Calculated properties

At the MACE-MPA-0 (machine-learned potential) level, ordered Ge0.75Si0.25 [R3m] ((0001)-plane biaxial strain: +2%) shows an energy relative to the unstrained cell of 8.932 meV/atom and a mean in-plane stress, positive in tension of 3.055 GPa.